diamond cubic Si [Fd-3m], substitutional Br, charge state +2, 1 unpaired electron | hybrid DFT (HSE06) (remark: from a small supercell, whose images affect the defect strongly) | distance from Br to Si (the 3 nearest Si): 2.69 Å | distance from Br to Si (the 4th nearest Si): 2.72 Å